{"compound": "CH₄ on the W-ended clean WC(0001) slab", "system": "molecular adsorbate, areal density 1.14 nm⁻²", "method": "r2SCAN+rVV10", "shortest H(adsorbate)-W(surface) bond length [Å]": 2.62, "largest C-H bond length change upon adsorption [Å]": 0.011}